DFT results

We ran r2SCAN with HSE06 band edges on interstitial Pt in ZrO2 (P42/nmc) (in the growth that favours it most) (remark: further charges may be stable) and found that its midgap formation energy is 5.70 eV.
When bismuth-site tin (Sn_Bi) in AcBi3S6 (P21/m, No. 11) (Wyckoff site 2e at 0.06, 0.25, 0.16, growth conditions giving the lowest defect formation energy) is calculated with r2SCAN+rVV10 with HSE06 band edges (remark: further charges may be stable), the midgap formation energy is 0.51 eV.